Calculated properties

According to HSE, a gallium–nitrogen divacancy in wurtzite gallium(III) nitride [P6<sub>3</sub>mc] (charge +2, spin 1, about Cs symmetry, nucleus: Ga with 4 N at 1.93 to 1.94 Å, 1.93 Å from the atom with the most spin, mean of 2 alike) (remark: the sign means little, as η is near 1) has a quadrupole coupling eQVzz/h of ⁶⁹Ga of -6.48 MHz and a field-gradient asymmetry η of 0.92.
According to ωB97M-V//r2SCAN+rVV10, the reaction SiMe2Cl2 → SiMe2Cl* + Cl* (SiMe2Cl2 = dichlorodimethylsilane) on amorphous Al<sub>2</sub>O<sub>3</sub> with 7.2×10¹⁴ OH/cm² (1.11 nm² periodic slab model) (remark: r2SCAN+rVV10 missed its lab check on barriers; a lower path may exist; one patch of a glass that a learned potential made; the slab has a lower form) has an activation barrier (from the adsorbed state) of 1.22 eV and a transition-state energy (relative to the separated reactants) of 0.27 eV.
At the DD-PBE0 level, N on O's site in amorphous In-Ga-Zn oxide (In:Ga:Zn = 5:1:6) (mean over sites, Fermi level at the conduction band minimum, against ½N2 and ½O2) (remark: a learned potential made the glass; not checked against measurements, and a related check on crystals missed; a single hole may be bound too weakly) shows a formation energy (charge 0) of 4.68 eV.
At the r2SCAN+rVV10 level, the reaction HBr(g) → HBr(surface, split or whole) on pristine monoclinic HfO<sub>2</sub>(-111) slab after adding 0.8 HBr per nm² as adsorbate (in-plane supercell area: 1.31 nm2) (remark: not checked against measurements) shows a mean reaction energy (from zero up to this coverage) of -2.31 eV.